Simulation summary

Compound; Case; Method; Remark; Log10 of the permeability in mol/(m s Pa) (that cell's, dilute gas, 25 °C)
glassy TiSi2O6; one H2O molecule, at one cell's bottleneck, in a ring of 3 Ti, 6 Si and 9 O atoms, centred 2.05 Å from the nearest atom of the undisturbed glass, closest contact H to O 1.85 Å; transition-state theory on r2SCAN+rVV10; "not checked against measurements; a learned potential made the glass; bonds of the glass change; may hold only below about 10^-4 Pa; a lower path may be missing; uncertain by an order of magnitude or more; a real film may be far more permeable"; -20.0